Simulation summary

orthorhombic zinc indium aluminum oxide (ZnInAlO4) (Imma, no. 74), Cd-for-In substitution (CdIn), 1/4 substitution
functional: r²SCAN
ΔE_sub: 3.14 eV

rock-salt PbTe (Fm-3m, no. 225), Br-for-Te substitution (BrTe), 1/16 substitution
functional: revTPSS
remark: doubtful: it includes the strain energy of another functional's geometry
ΔE_sub: -0.28 eV

phenacite-type Ge3N4, O-for-N substitution (ON) (site 1 of 2), 1/16 substitution
functional: PBEsol
remark: doubtful
ΔE_sub: -0.44 eV

BiSb5Te6 (P3m1), Pb substituting for Sb (site 3 of 5), 1 in 15
functional: PET-OMAD-S+D3(BJ) (machine-learned potential)
ΔE_sub: -0.40 eV

trigonal Mo1 Se1 Te3 W1 (P3m1, no. 156), I-for-Te substitution (ITe) (site 2 of 3), 1/12 substitution
functional: LDA
remark: doubtful: it includes the strain energy of another functional's geometry
ΔE_sub: 0.54 eV

hexagonal tantalum nitride (TaN) (P-62m, no. 189), Nb-for-Ta substitution (NbTa) (3-fold site), 1/18 substitution
functional: PBEsol
ΔE_sub: -0.04 eV

Pd (Fm-3m), Ir substituting for Pd, 1 in 27
functional: LAK
remark: doubtful: it includes the strain energy of another functional's geometry
ΔE_sub: 0.70 eV

orthorhombic Ge1 O4 Si1 (Cmmm, no. 65), Al-for-Si substitution (AlSi), 1/4 substitution
functional: vdW-DF-cx
remark: doubtful: it includes the strain energy of another functional's geometry
ΔE_sub: 0.62 eV

triclinic indium gallium aluminum nitride (In3GaAl2N6) (P1, no. 1), C-for-N substitution (CN) (site 2 of 6), 1/12 substitution
functional: MACE-MPA-0 (machine-learned potential)
ΔE_sub: 2.63 eV

trigonal C1 Hf1 Mo1 N1 (P3m1, no. 156), O-for-N substitution (ON), 1/9 substitution
functional: r²SCAN
ΔE_sub: -1.84 eV

WGeSi (I4mm), Ga substituting for Ge, 1 in 9
functional: PET-MAD-S 1.6 (machine-learned potential)
ΔE_sub: -0.31 eV

rhombohedral scandium indium gallium oxide (Sc2InGaO6) (R3, no. 146), Al-for-Ga substitution (AlGa), 1/4 substitution
functional: PBEsol
ΔE_sub: -2.81 eV

InF3 (R-3c), Zn substituting for In, 1 in 8
functional: PBEsol
ΔE_sub: 3.88 eV

hexagonal indium gallium nitride (InGa2N3) (P63mc, no. 186), Mg-for-Ga substitution (MgGa) (site 1 of 2), 1/12 substitution
functional: PET-OMat-S (machine-learned potential)
ΔE_sub: 0.12 eV

trigonal As2 Ga3 P1 (P3m1, no. 156), Sn-for-P substitution (SnP), 1/4 substitution
functional: PBEsol
ΔE_sub: 1.69 eV

hexagonal niobium tungsten tin sulfide (NbW2SnS8) (P-6m2, no. 187), Se-for-S substitution (SeS) (site 2 of 4), 1/24 substitution
functional: r2SCAN+rVV10
ΔE_sub: 0.48 eV